Computed values

trigonal HfTa3C2 (space group P-3m1) | r2SCAN | K_0 233 GPa
orthorhombic Ag2SnSeS2 (space group Cmc2_1) | r²SCAN+rVV10 | K_0 53 GPa
Ca5Bi2Se2S6 (space group P-3m1) | r²SCAN+rVV10 | K_0 46 GPa
orthorhombic LaO(O2) (space group Cmcm) | r²SCAN+rVV10 | K_0 105 GPa
La2BiO2 (space group I4/mmm) | r2SCAN | K_0 64 GPa
triclinic CsTe2S4 (space group P1) | r2SCAN | K_0 9 GPa
rhombohedral In2TeS2 (space group R3m) | r²SCAN+rVV10 | K_0 35 GPa
orthorhombic V3B4 (space group Immm) | r2SCAN | K_0 292 GPa